Task: estimate the r2SCAN-D4/SMD//B3LYP-D4 with no outer waters result for the uptake of one C2H2O4 molecule by [RuO(OH)4](aq) to produce [RuO2(C2O4)(H2O)](aq) with loss of 2 H2O (ligand, in any protonation state: oxalate) (remark: not checked against measurements, and ωB97M-V/SMD's mean absolute error on binding constants is 9.3 log units).
Answer: log10 of the equilibrium constant at 25 °C -1.6

Task: estimate the DLPNO-CCSD(T)/CBS//B3LYP-D4 plus ωB97M-V/SMD solvation with no outer waters result for the aqueous equilibrium [Hf(OH)2(H2O)6]²⁺ + C2H5NO2 ⇌ [Hf(C2H4NO2)(OH)(H2O)4]²⁺ + 3 H2O (ligand, in any protonation state: acetohydroxamate) (remark: not checked against measurements, and ωB97M-V/SMD's mean absolute error on binding constants is 9.3 log units).
Answer: log10 of the equilibrium constant at 25 °C 14.3

Q: What does ωB97M-V/C-PCM//B3LYP-D4 with no outer waters give for the uptake of one C4H7NO4 molecule by [Zr(OH)4(H2O)2](aq) to produce [Zr(C4H5NO4)(OH)2(H2O)2](aq) with loss of 2 H2O (ligand, in any protonation state: iminodiacetate) (remark: not checked against measurements, and ωB97M-V/SMD's mean absolute error on binding constants is 9.3 log units)?
A: The log10 of the equilibrium constant at 25 °C is 17.1.

Q: What does PBE0-D3(BJ)/SMD//B3LYP-D4 with no outer waters give for the uptake of one C6H13NO4 molecule by [TaO(OH)3(H2O)2](aq) to produce [Ta(C6H10NO4)(OH)2(H2O)](aq) with loss of 3 H2O (ligand, in any protonation state: bicinate) (remark: not checked against measurements, and ωB97M-V/SMD's mean absolute error on binding constants is 9.3 log units)?
A: The log10 of the equilibrium constant at 25 °C is 10.7.

Task: estimate the ωB97M-V/SMD//B3LYP-D4 with 12 explicit outer waters plus a DLPNO-CCSD(T) correction found without them result for ligand exchange between [MoO2(C2O4)(OH)(H2O)]⁻ and C2H2O4 yielding [MoO2(C2H2O4)(C2O4)(OH)]⁻ and H2O in aqueous solution (ligand, in any protonation state: oxalate) (remark: not checked against measurements, and ωB97M-V/SMD's mean absolute error on binding constants is 2.5 log units).
Answer: log10 of the equilibrium constant at 25 °C -1.1

Q: What does LC-ωPBE-D3(BJ)/SMD//B3LYP-D4 with no outer waters give for [ReO3(OH)(H2O)](aq) + C2H5NO2(aq) = [ReO3(C2H4NO2)(H2O)](aq) + H2O (ligand, in any protonation state: glycinate) (remark: not checked against measurements, and ωB97M-V/SMD's mean absolute error on binding constants is 9.3 log units)?
A: The log10 of the equilibrium constant at 25 °C is 4.4.

Q: What does r2SCAN-D4/SMD//B3LYP-D4 with no outer waters give for the aqueous equilibrium [Ge(OH)5]⁻ + C6H6O3 ⇌ [Ge(C6H5O3)(OH)4]⁻ + H2O (ligand, in any protonation state: maltolate) (remark: not checked against measurements, and ωB97M-V/SMD's mean absolute error on binding constants is 9.3 log units)?
A: The log10 of the equilibrium constant at 25 °C is 3.6.

Q: What does ωB97M-V/SMD//B3LYP-D4 with no outer waters give for the aqueous equilibrium [Ti(C5H7O2)(OH)3(H2O)] + C5H8O2 ⇌ [TiO(C5H7O2)2(H2O)] + 2 H2O (ligand, in any protonation state: acetylacetonate) (remark: not checked against measurements, and ωB97M-V/SMD's mean absolute error on binding constants is 9.3 log units)?
A: The log10 of the equilibrium constant at 25 °C is 3.0 and the standard Gibbs energy of reaction at 25 °C is -17.0 kJ/mol.

Task: estimate the LC-ωPBE-D3(BJ)/SMD//B3LYP-D4 with no outer waters result for [Hf(OH)6]²⁻(aq) + C3H6O3(aq) ⇌ [Hf(C3H4O3)(OH)4]²⁻(aq) + 2 H2O (ligand, in any protonation state: L-lactate) (remark: not checked against measurements, and ωB97M-V/SMD's mean absolute error on binding constants is 9.3 log units).
Answer: log10 of the equilibrium constant at 25 °C 14.9

Task: estimate the r2SCAN-D4/SMD//B3LYP-D4 with no outer waters result for the uptake of one C6H8O7 molecule by [RuO(OH)4](aq) to produce [RuO2(C6H6O7)(H2O)](aq) with loss of 2 H2O (ligand, in any protonation state: citrate) (remark: not checked against measurements, and ωB97M-V/SMD's mean absolute error on binding constants is 9.3 log units).
Answer: log10 of the equilibrium constant at 25 °C 1.3

Task: estimate the PBE0-D3(BJ)/SMD//B3LYP-D4 with no outer waters result for the aqueous equilibrium [B(OH)4]⁻ + C6H8O7 ⇌ [B(C6H5O7)(OH)]⁻ + 3 H2O (ligand, in any protonation state: citrate) (remark: not checked against measurements, and ωB97M-V/SMD's mean absolute error on binding constants is 9.3 log units).
Answer: log10 of the equilibrium constant at 25 °C 16.4

Q: What does r2SCAN-D4/SMD//B3LYP-D4 with 12 explicit outer waters give for ligand exchange between [TaO(OH)4(H2O)]⁻ and C6H6O yielding [Ta(C6H5O)(OH)5]⁻ and H2O in aqueous solution (ligand, in any protonation state: phenolate) (remark: not checked against measurements, and ωB97M-V/SMD's mean absolute error on binding constants is 2.5 log units)?
A: The log10 of the equilibrium constant at 25 °C is 3.5.